- B48C11As (Cm): HSE computed widest gap near the Fermi level 3.388 eV, computed gap between filled and empty levels 0.000 eV
- NaYO2 (C2/c), neutral Y vacancy (site 1 of 2), 32-atom cell: r2SCAN+rVV10 computed widest gap near the Fermi level 4.731 eV, computed gap between filled and empty levels 0.000 eV
- FO3SeY (P21/c), substitutional P on the O site (3-fold site), 1-in-12 replacement: HSE computed widest gap near the Fermi level 2.077 eV, computed gap between filled and empty levels 2.077 eV, net spin moment of the cell 1 μB
- Rb2PdI6 (I4/m): HSE03 computed widest gap near the Fermi level 0.701 eV, computed gap between filled and empty levels 0.701 eV
- In3N8Sc4Y (Pm), substitutional C on the N site (site 5 of 8), 1-in-16 replacement: r²SCAN computed widest gap near the Fermi level 1.266 eV, computed gap between filled and empty levels 0.000 eV
- O2Si (I-42d): optPBE-vdW computed widest gap near the Fermi level 5.797 eV, computed gap between filled and empty levels 5.797 eV; vs observed: O2Si (amorphous, fused silica): band gap = 8.9 eV
- Ruddlesden–Popper O7Sr3Ti2 (I4/mmm), substitutional Hf on the Sr site (9-fold site), dopant: Hf, 16.7%: DD-r2SCANH (remark: doubtful: the moment doesn't fit the electron count, so bands are partly filled on this k-mesh) computed widest gap near the Fermi level 3.307 eV, computed gap between filled and empty levels 0.000 eV, net spin moment of the cell 1.5 μB, largest spin moment on one atom 0.710 μB; vs observed: undoped O7Sr3Ti2 (layered perovskite, I4/mmm): band gap = 3.2 eV
- Ga2GeO6Zn (P-3m1), neutral Ga-on-Zn antisite, 40-site supercell: DFT-LDA computed widest gap near the Fermi level 0.815 eV, computed gap between filled and empty levels 0.000 eV
- MoN4Zn3 (Pmn21), substitutional Hg on the Zn site (site 2 of 2), 1-in-12 replacement: DFT-LDA computed widest gap near the Fermi level 1.924 eV, computed gap between filled and empty levels 1.924 eV
- BiO4Ta (Pnc2), substitutional Ga on the Bi site, 1-in-4 replacement: HISS computed widest gap near the Fermi level 4.926 eV, computed gap between filled and empty levels 4.926 eV; vs observed: undoped BiO4Ta (phase not stated): band gap = 2.7 eV
- BeHSbSr (P3m1), neutral native Be interstitial, 72-site supercell: HSE (remark: doubtful: the k-mesh, or the interpolation on it, may be too coarse) computed widest gap near the Fermi level 1.485 eV, net spin moment of the cell 2 μB, largest spin moment on one atom 0.144 μB
- OPoTh (P4/nmm), substitutional Bi on the Po site, 1-in-8 replacement: HSE computed widest gap near the Fermi level 0.209 eV, computed gap between filled and empty levels 0.000 eV
- Al2GeO9Ti2 (C2/m), substitutional N on the O site (site 1 of 7), 1-in-18 replacement: HSE computed widest gap near the Fermi level 2.874 eV, computed gap between filled and empty levels 2.874 eV, net spin moment of the cell 1 μB, largest spin moment on one atom 0.638 μB
- Al6AsN2P3 (Cm), substitutional Ga on the Al site (site 6 of 6), 1-in-18 replacement: HSE computed widest gap near the Fermi level 1.319 eV, computed gap between filled and empty levels 1.319 eV
- GaAl2BAs4 (Pmm2), Si substituting for Ga, 1 in 4: GGA-PBEsol computed widest gap near the Fermi level 0.485 eV, computed gap between filled and empty levels 0.000 eV
- AsBi3S3 (P21/m): DFT-LDA computed widest gap near the Fermi level 0.262 eV, computed gap between filled and empty levels 0.262 eV